Within PBE, Cu4Be3B3S10 in No. 5 is found to have a formation energy from the elements of -0.53 eV atom⁻¹.